{"compound": "Ca3BaO", "space_group": "Pm-3m", "method": "PBE+D3", "density of states within about 0.2 eV of the Fermi level [states/eV per atom]": 0.647, "elastic constant C11 [GPa]": 22.52, "elastic constant C12 [GPa]": 25.31, "elastic constant C44 [GPa]": 20.88}
{"compound": "TaNbP2", "space_group": "P4/mmm", "method": "TPSS", "remark": "doubtful", "density of states within about 0.2 eV of the Fermi level [states/eV per atom]": 0.692, "mean Fermi velocity [10⁵ m/s]": 6.160}
{"compound": "MgPbF6", "space_group": "P4/mmm", "system": "P = 3 GPa", "method": "PW91", "density of states within about 0.2 eV of the Fermi level [states/eV per atom]": 0.312}
{"compound": "hexagonal Pd2Si", "system": "-3% biaxial (0001) strain at constant perpendicular cell length", "method": "GGA-PBEsol", "density of states within about 0.2 eV of the Fermi level [states/eV per atom]": 0.191}